DFT results

gas-phase ligand-exchange reaction TaCl₅ + AlI₃ → TaCl₄I + AlClI₂ by r²SCAN-D4//ωB97X-D3(BJ) (remark: not checked against measurements) → enthalpy of reaction at 298 K 4.5 kJ/mol
porous organosilicate glass (SiCOH) with two methyl groups to three Si (modelled as Si27C18O45H54), one HCl molecule, at one cell's bottleneck, centred 2.63 Å from the nearest atom of the undisturbed glass, closest contact H to O 2.56 Å by PBE0-D3(BJ) on r²SCAN+rVV10 geometries (remark: not checked against measurements; the glass is a bond-switching model; a lower path may be missing) → permeation activation energy E_P (maximum along the most favorable pathway through the glass, measured from the free gas) -0.21 eV, bottleneck energy of the easiest diffusion path through the glass, relative to the most stable site 0.18 eV